DFT results

## Li3LuAt6 (space group C2/m)
HSE results
computed minimum direct energy gap: 3.65 eV